Crystal; Symmetry; Case; Method; Remark; Result
Fe₂(CH₄N₂S)₂(NO)₄(S₂O₃); P1̄, no. 2; (010) facet; r²SCAN; on (010), next to Fe; "barrier to splitting gaseous H2 in r2SCAN 1.543 eV; transition-state energy for splitting H2 in r2SCAN 1.54 eV"
Al₈ZrC₇ (0001); R3̄m, no. 166; -; r²SCAN; on the second side of (0001), next to Al and C; "barrier to splitting gaseous H2 in r2SCAN 0.794 eV; energy of H2's fragments side by side in r2SCAN 0.29 eV; transition-state energy for splitting H2 in r2SCAN 0.79 eV"
ordered Mg₁.₅Zn₀.₅Au₃ (010); P2₁/m, no. 11; -; r²SCAN; on (010), next to Au and Mg; "barrier to splitting gaseous H2 in r2SCAN 0.664 eV; transition-state energy for splitting H2 in r2SCAN 0.66 eV"
Mn6FeSnN2; Fm-3m; (100) surface; r²SCAN; on the Mn2FeSn side of (100), with the saddle 0.33 eV below the gas; barrier to splitting gaseous H2 in r2SCAN 0 eV
Ca2Ga2O5; Ima2; (100) surface; r²SCAN; on (100), next to Ca and O; "barrier to splitting gaseous H2 in r2SCAN 0.163 eV; barrier to splitting adsorbed H2 in r2SCAN 0.27 eV; transition-state energy for splitting H2 in r2SCAN 0.16 eV"
GaY₃O (010); Cmcm, no. 63; -; r²SCAN; on (010), with the saddle 0.23 eV below the gas; barrier to splitting gaseous H2 in r2SCAN 0 eV
SnMgCu₂Te₄ (001); I4̄2m, no. 121; -; r²SCAN; on (001), next to Cu and Te; "barrier to splitting gaseous H2 in r2SCAN 1.742 eV; energy of H2's fragments side by side in r2SCAN 1.67 eV; transition-state energy for splitting H2 in r2SCAN 1.74 eV"
AlGaTe₃ (010); Cc, no. 9; -; r²SCAN; on (010), nearest to Ga and Te; "barrier to splitting gaseous H2 in r2SCAN 1.002 eV; transition-state energy for splitting H2 in r2SCAN 1.00 eV; energy of H2's fragments side by side in r2SCAN 0.68 eV"
Y₄N₃ (0001); R3̄m, no. 166; -; r²SCAN; on (0001), nearest to Y; "barrier to splitting gaseous H2 in r2SCAN 0.151 eV; transition-state energy for splitting H2 in r2SCAN 0.15 eV"
NiV₁₂ (101̄1); R3̄m, no. 166; -; the study of a molecule's splitting in DFT (r2SCAN, on a path from the gas that only a learned potential relaxed); on (10−11); barrier to splitting gaseous H2 in r2SCAN 0 eV
NbGaGe; Fdd2; (110) surface; r²SCAN; on (110), with the saddle 0.21 eV below the gas; barrier to splitting gaseous H2 in r2SCAN 0 eV
chalcopyrite zinc silicon arsenide (102); -; -; r²SCAN; on (102), nearest to As and Si; "barrier to splitting gaseous H2 in r2SCAN 0.273 eV; barrier to splitting adsorbed H2 in r2SCAN 0.32 eV; transition-state energy for splitting H2 in r2SCAN 0.27 eV"
geikielite (MgTiO3); R-3; (01-12) surface; r²SCAN; on (01−12), next to Mg and O; "barrier to splitting gaseous H2 in r2SCAN 0.503 eV; barrier to splitting adsorbed H2 in r2SCAN 0.65 eV; transition-state energy for splitting H2 in r2SCAN 0.50 eV; energy of H2's fragments side by side in r2SCAN 0.50 eV"
Sr3Mg2In9; Immm; (100) surface; r²SCAN; on (100), next to In and Sr; "barrier to splitting gaseous H2 in r2SCAN 0.357 eV; barrier to splitting adsorbed H2 in r2SCAN 0.44 eV; transition-state energy for splitting H2 in r2SCAN 0.36 eV; energy of H2's fragments side by side in r2SCAN -0.23 eV"
LiZn2AlSe4; I-42m; (102) surface; r²SCAN; on (102), next to Se and Zn; "barrier to splitting gaseous H2 in r2SCAN 0.819 eV; barrier to splitting adsorbed H2 in r2SCAN 0.91 eV; transition-state energy for splitting H2 in r2SCAN 0.82 eV; energy of H2's fragments side by side in r2SCAN 0.65 eV"
WC-type vanadium mononitride (112̄0); -; -; the study of a molecule's splitting in DFT (r2SCAN, on a path from the gas that only a learned potential relaxed); on (11−20); barrier to splitting gaseous H2 in r2SCAN 0 eV
Cu2GeTeSe2; Imm2; (101) surface; r²SCAN; on the TeSe2 side of (101), next to Se and Te; "barrier to splitting gaseous H2 in r2SCAN 1.2 eV; transition-state energy for splitting H2 in r2SCAN 1.20 eV; energy of H2's fragments side by side in r2SCAN 0.61 eV"
In2Ta2NbSe6; R32; (0001) surface; r²SCAN; on (0001), nearest to In; "barrier to splitting gaseous H2 in r2SCAN 2.456 eV; transition-state energy for splitting H2 in r2SCAN 2.46 eV"
Ga₂FeZr₆ (112̄0); P6̄2m, no. 189; -; the study of a molecule's splitting in DFT (r2SCAN, on a path from the gas that only a learned potential relaxed); on the first side of (11−20); barrier to splitting gaseous H2 in r2SCAN 0 eV
Li2CuAlO4; P2/m; (111) surface; r²SCAN; on (111), next to Al and O; "barrier to splitting gaseous H2 in r2SCAN 1.03 eV; transition-state energy for splitting H2 in r2SCAN 1.03 eV; energy of H2's fragments side by side in r2SCAN 0.92 eV"
Be₁₂Ta (101); I4/mmm, no. 139; -; r²SCAN; on the first side of (101), with the saddle 0.80 eV below the gas; barrier to splitting gaseous H2 in r2SCAN 0 eV
BeZn₃S₄ (102); I4̄2m, no. 121; -; r²SCAN; on (102), next to S and Zn; "barrier to splitting gaseous H2 in r2SCAN 1.069 eV; barrier to splitting adsorbed H2 in r2SCAN 1.14 eV; transition-state energy for splitting H2 in r2SCAN 1.07 eV; energy of H2's fragments side by side in r2SCAN 0.84 eV"
Mg₁₆Sr₃ (101̄1); P6₃/mmc, no. 194; -; r²SCAN; on the first side of (10−11), nearest to Sr; barrier to splitting gaseous H2 in r2SCAN 0.023 eV
SnSc₄O (201̄); C2/c, no. 15; -; r²SCAN; on (20−1), with the saddle 0.14 eV below the gas; barrier to splitting gaseous H2 in r2SCAN 0 eV